At the DFT (PBEsol) level, a 2D form of HfZrS4 (hafnium zirconium sulfide) shows a mh* (harmonic average over directions) of 0.241 m0.